Simulation summary

revTPSS predicts that KBaOH (P4/nmm) has a calculated lowest direct band-gap energy E_dir of 1.268 eV.
DFT (PBEsol) gives BaAlGaPo4 (I222) a lowest optical phonon frequency at Γ (imaginary shown as negative) of 16.31 1/cm.
r²SCAN0+SOC gives Cd4MgZnSe5Te (Cm) (-3% equibiaxial strain in (001)) an atomic volume of 27.3 A^3/atom.
DD-RSH-CAM predicts that ScAl3N4 (Pm) (+2% equibiaxial strain in (100)) has a calculated lowest direct band-gap energy E_dir of 5.060 eV.